Hg$_{2}$SiSe$_{4}$ (I$\bar{4}$2m, no. 121) by PBEsol (remark: doubtful) -> mean high-frequency relative permittivity 9.391, polarization-averaged long-wavelength refractive index 3.064